* reaction Mo(PhEt)* → Mo* + PhEt* on Mo(321), PhEt: ethylbenzene: harmonic transition-state theory on rev-vdW-DF2 (remark: this method missed its lab check on barriers; the barrier may be too low, as DFT didn't follow the whole path) log₁₀ of the forward rate constant k_f (s⁻¹) at 200 °C 3.9, log₁₀ of the forward rate constant k_f (s⁻¹) at 300 °C 5.6, log₁₀ of the forward rate constant k_f (s⁻¹) at 400 °C 6.7, log10 of the reverse reaction rate per site in s⁻¹ at unit coverages and 300 °C 6.6